According to r2SCAN-L, Co2Pt [P-3m1] (ε_biax = +2% in the (0001) plane) has a volume per atom of 13 Å³ per atom.